First-principles data

Calculations on an O atom (bonded to 2 Ga and 1 Zn; 3.78 Å from the defect) at interstitial H (charge -1; as a hydroxyl; nearest metals Ga at 2.5 Å, In at 2.6 Å, In at 2.9 Å, Ga at 2.9 Å and In at 3.0 Å) in a-InGaZnO4 (low density, 5.24 g/cc) with r2SCAN (remark: not checked against measurements; a learned potential made the glass; metals trap two of the electrons, and in HSE06 such forms are almost never as stable as charge +1; includes a lasting rearrangement of the glass; without the cell's charged background, about 0.2 eV higher per unit of positive charge; with the core hole its sign may differ) yield an initial-state O 1s binding-energy shift (relative to its element's mean in the defect-free film) of 0.08 eV and an initial-state O 1s binding-energy shift (relative to the same atom without the defect) of 0.15 eV.